crystal  space group  system  theory  remark  result
ordered GaSb0.25As0.75  Cm, #8  -1.5% uniaxial strain parallel to [001]  r2SCAN  -  atomic volume 24.0 Å^3/atom
Mn2IrAl2B2  Cmmm, #65  cell parameters taken from Mn2CoAl2B2  PBEsol+DMFT  -  highest long-lived on-site d-electron moment in the paramagnetic (PM) phase 0.518 μ_B; maximum instantaneous local moment of a d shell 1.871 μ_B; quasiparticle mass enhancement 1/Z 1.623
C4H15B11Br6Pb  P-1  -  r2SCAN+D3(BJ)  -  E_form -0.31 eV atom⁻¹
Cs3RhCl6  R-3  -  r2SCAN  -  E_form -1.72 eV atom⁻¹
CsRbBi3  Fmmm, #69  cell parameters taken from CsKBi3  PBEsol  -  density of states N(E) averaged over approximately EF ± 0.2 eV 0.260 states/eV per atom
C28H14O6  P2_1/c, #14  external pressure of 2 GPa  rVV10  doubtful: the cell isn't fully relaxed  hole conductivity effective mass (directional harmonic mean) 2.157 m_0
TiPt2S2Se4  P-3m1, #164  (0001) plane strained biaxially by -2%  r2SCAN+D3(BJ)  -  strain energy per atom 8.295 meV/atom; ⟨σ∥⟩ (tension positive) -3.197 GPa
Sr2IrPt3In4  P-4m2  at 3 GPa  HSE06  -  calculated bandgap energy 0.00 eV